Formula; Symmetry; Case; Functional; Remark; E_form [eV]
CdSrCs2Cl6; Fm-3m, No. 225; Cd(Sr)× center, pure-element reservoirs, 40-atom supercell; HSE06 hybrid DFT; doubtful: it includes the strain energy of another functional's geometry; 4.2